Calculations on Sb₂AsSe₂ in C2/m, no. 12 with r2SCAN+rVV10 shifted to the HSE06 gap yield a refractive index in the long-wavelength limit of 4.28, a high-frequency dielectric constant of 18.3, a refractive index at a wavelength of 589 nm of 4.89, an optical birefringence (λ → ∞) of 0.434, a birefringence Δn at 589 nm of 1.775 and an energy at which direct absorption first reaches 1 per micrometre of 0.55 eV.

Calculations on 6H-perovskite Ba₃LuRu₂O₉ with r2SCAN shifted to the HSE06 gap yield a refractive index in the long-wavelength limit of 2.47, a high-frequency dielectric constant of 6.12, a refractive index at a wavelength of 589 nm of 2.48, an optical birefringence (λ → ∞) of 0.363, a birefringence Δn at 589 nm of 0.891 and an energy at which direct absorption first reaches 1 per micrometre of 1.66 eV.

Calculations on Cs₃CuHf₂Te₁₀ in P1̄, no. 2 with r2SCAN+rVV10 shifted to the HSE06 gap yield a refractive index in the long-wavelength limit of 2.93, a high-frequency dielectric constant of 8.61, a refractive index at a wavelength of 589 nm of 3.71, an optical birefringence (λ → ∞) of 0.799, a birefringence Δn at 589 nm of 1.469 and an energy at which direct absorption first reaches 1 per micrometre of 1.82 eV.

Calculations on Tl2MoO4 in C2 with r2SCAN shifted to the HSE06 gap yield a refractive index in the long-wavelength limit of 2.14, a high-frequency dielectric constant of 4.57, a refractive index at a wavelength of 589 nm of 2.22, an optical birefringence (λ → ∞) of 0.052, a birefringence Δn at 589 nm of 0.069 and an Abbe coefficient of 20.

With r2SCAN shifted to the HSE06 gap, we obtain for ZnIn₂O₄ in Pnma, no. 62 a refractive index in the long-wavelength limit of 1.99, a high-frequency dielectric constant of 3.95, a refractive index at a wavelength of 589 nm of 2.06, an optical birefringence (λ → ∞) of 0.020, a birefringence Δn at 589 nm of 0.034 and an energy at which direct absorption first reaches 1 per micrometre of 3.01 eV.

Calculations on CsPbSbBr₆ in P312, no. 149 with r2SCAN+rVV10 shifted to the HSE06 gap yield a refractive index in the long-wavelength limit of 2.02, a high-frequency dielectric constant of 4.09, a refractive index at a wavelength of 589 nm of 2.13, an optical birefringence (λ → ∞) of 0.011, a birefringence Δn at 589 nm of 0.020 and an Abbe coefficient of 12.

Calculations on CsTm(SeO₃)Cl₂ in P2₁/c, no. 14 with r2SCAN shifted to the HSE06 gap yield a refractive index in the long-wavelength limit of 1.67, a high-frequency dielectric constant of 2.80, a refractive index at a wavelength of 589 nm of 1.69, an optical birefringence (λ → ∞) of 0.053, a birefringence Δn at 589 nm of 0.057 and an Abbe coefficient of 45.

With r2SCAN+rVV10 shifted to the HSE06 gap, we obtain for SiP in R-3m a refractive index in the long-wavelength limit of 3.02, a high-frequency dielectric constant of 9.09, a refractive index at a wavelength of 589 nm of 3.32, an optical birefringence (λ → ∞) of 0.216, a birefringence Δn at 589 nm of 0.212 and an energy at which direct absorption first reaches 1 per micrometre of 2.72 eV.

With r2SCAN+U shifted to the HSE06 gap, we obtain for MgV4O10 in Pmm2 a refractive index in the long-wavelength limit of 2.11, a high-frequency dielectric constant of 4.44, a refractive index at a wavelength of 589 nm of 2.31, an optical birefringence (λ → ∞) of 0.162, a birefringence Δn at 589 nm of 0.127 and an energy at which direct absorption first reaches 1 per micrometre of 2.10 eV.

Calculations on TlPuV₂O₈ in C2/m, no. 12 with r2SCAN shifted to the HSE06 gap yield a refractive index in the long-wavelength limit of 2.04, a high-frequency dielectric constant of 4.14, a refractive index at a wavelength of 589 nm of 2.13, an optical birefringence (λ → ∞) of 0.070, a birefringence Δn at 589 nm of 0.059 and an energy at which direct absorption first reaches 1 per micrometre of 2.77 eV.

With r2SCAN+U shifted to the HSE06 gap, we obtain for Ba₄U₃O₁₀ in C2, no. 5 a refractive index in the long-wavelength limit of 2.09, a high-frequency dielectric constant of 4.35, a refractive index at a wavelength of 589 nm of 2.30, an optical birefringence (λ → ∞) of 0.006, a birefringence Δn at 589 nm of 0.121 and an energy at which direct absorption first reaches 1 per micrometre of 2.10 eV.

Calculations on Ta₂RhIrGe₂ in Pm, no. 6 with r2SCAN shifted to the HSE06 gap yield a refractive index in the long-wavelength limit of 3.97, a high-frequency dielectric constant of 15.7, a refractive index at a wavelength of 589 nm of 4.70, an optical birefringence (λ → ∞) of 0.003, a birefringence Δn at 589 nm of 0.007 and an energy at which direct absorption first reaches 1 per micrometre of 2.33 eV.

With r2SCAN+rVV10 shifted to the HSE06 gap, we obtain for RbBiTeSe in R3m, no. 160 a refractive index in the long-wavelength limit of 3.14, a high-frequency dielectric constant of 9.86, a refractive index at a wavelength of 589 nm of 4.13, an optical birefringence (λ → ∞) of 0.341, a birefringence Δn at 589 nm of 0.981 and an energy at which direct absorption first reaches 1 per micrometre of 1.99 eV.

With r2SCAN shifted to the HSE06 gap, we obtain for LiNpF₄ in C2/c, no. 15 a refractive index in the long-wavelength limit of 1.56, a high-frequency dielectric constant of 2.45, a refractive index at a wavelength of 589 nm of 1.58, an optical birefringence (λ → ∞) of 0.037, a birefringence Δn at 589 nm of 0.042 and an Abbe coefficient of 54.

Calculations on Na₂Ni₂TeO₆ in C2/m, no. 12 with r2SCAN+U shifted to the HSE06 gap yield a refractive index in the long-wavelength limit of 1.82, a high-frequency dielectric constant of 3.32, a refractive index at a wavelength of 589 nm of 1.85, an optical birefringence (λ → ∞) of 0.115, a birefringence Δn at 589 nm of 0.127 and an Abbe coefficient of 37.

Calculations on Cu2Zn(SO3)2·2H2O in P21/c with r2SCAN shifted to the HSE06 gap yield a refractive index in the long-wavelength limit of 1.78, a high-frequency dielectric constant of 3.17, a refractive index at a wavelength of 589 nm of 1.81, an optical birefringence (λ → ∞) of 0.074, a birefringence Δn at 589 nm of 0.082 and an Abbe coefficient of 40.

With r2SCAN+U shifted to the HSE06 gap, we obtain for BaCoPuO₆ in P3̄1c, no. 163 a refractive index in the long-wavelength limit of 2.24, a high-frequency dielectric constant of 5.03, a refractive index at a wavelength of 589 nm of 2.40, an optical birefringence (λ → ∞) of 0.205, a birefringence Δn at 589 nm of 0.261 and an energy at which direct absorption first reaches 1 per micrometre of 2.67 eV.

Calculations on K4U3MoO12 in I4/mmm with r2SCAN+U shifted to the HSE06 gap yield a refractive index in the long-wavelength limit of 2.21, a high-frequency dielectric constant of 4.88, a refractive index at a wavelength of 589 nm of 2.54, an optical birefringence (λ → ∞) of 0.047, a birefringence Δn at 589 nm of 0.264 and an energy at which direct absorption first reaches 1 per micrometre of 2.13 eV.

With r2SCAN+rVV10 shifted to the HSE06 gap, we obtain for S₂ICl in P1̄, no. 2 a refractive index in the long-wavelength limit of 2.39, a high-frequency dielectric constant of 5.70, a refractive index at a wavelength of 589 nm of 2.74, an optical birefringence (λ → ∞) of 0.382, a birefringence Δn at 589 nm of 0.561 and an energy at which direct absorption first reaches 1 per micrometre of 2.23 eV.

With r2SCAN shifted to the HSE06 gap, we obtain for Sr₂Ir₃O₈ in C2/m, no. 12 a refractive index in the long-wavelength limit of 2.86, a high-frequency dielectric constant of 8.19, a refractive index at a wavelength of 589 nm of 1.84, an optical birefringence (λ → ∞) of 1.309, a birefringence Δn at 589 nm of 0.480 and an energy at which direct absorption first reaches 1 per micrometre of 1.52 eV.

With r2SCAN shifted to the HSE06 gap, we obtain for Ba₂PmAg₅S₆ in C2/m, no. 12 a refractive index in the long-wavelength limit of 2.51, a high-frequency dielectric constant of 6.28, a refractive index at a wavelength of 589 nm of 2.70, an optical birefringence (λ → ∞) of 0.084, a birefringence Δn at 589 nm of 0.090 and an energy at which direct absorption first reaches 1 per micrometre of 2.45 eV.

With r2SCAN shifted to the HSE06 gap, we obtain for SrRhTeO₆ in P312, no. 149 a refractive index in the long-wavelength limit of 2.14, a high-frequency dielectric constant of 4.56, a refractive index at a wavelength of 589 nm of 2.47, an optical birefringence (λ → ∞) of 0.296, a birefringence Δn at 589 nm of 1.353 and an energy at which direct absorption first reaches 1 per micrometre of 1.82 eV.

With r2SCAN+U+rVV10 shifted to the HSE06 gap, we obtain for NaCa₂MnCl₈ in P2/m, no. 10 a refractive index in the long-wavelength limit of 1.79, a high-frequency dielectric constant of 3.21, a refractive index at a wavelength of 589 nm of 1.92, an optical birefringence (λ → ∞) of 0.154, a birefringence Δn at 589 nm of 0.302 and an energy at which direct absorption first reaches 1 per micrometre of 2.28 eV.

With r2SCAN+rVV10 shifted to the HSE06 gap, we obtain for Rb₃SbO₄ in I4̄2m, no. 121 a refractive index in the long-wavelength limit of 1.60, a high-frequency dielectric constant of 2.57, a refractive index at a wavelength of 589 nm of 1.63, an optical birefringence (λ → ∞) of 0.001, a birefringence Δn at 589 nm of 0.002 and an Abbe coefficient of 34.